Calculated properties

compound, system, functional, remark, "enthalpy minus the summed enthalpies of the isolated reactants, all at 298 K [kJ mol⁻¹]"
complex of IrH(CO)4 with atomic chlorine that precedes the gas-phase abstraction yielding Ir(CO)4 and HCl, doublet state, PBE0-D3(BJ)//ωB97X-D3(BJ), not checked against measurements; strong spin-orbit coupling is left out, -92.0